Simulation summary

According to r²SCAN, AgZnAuI4 (I-4) has a net spin moment of 0.00 μB per atom.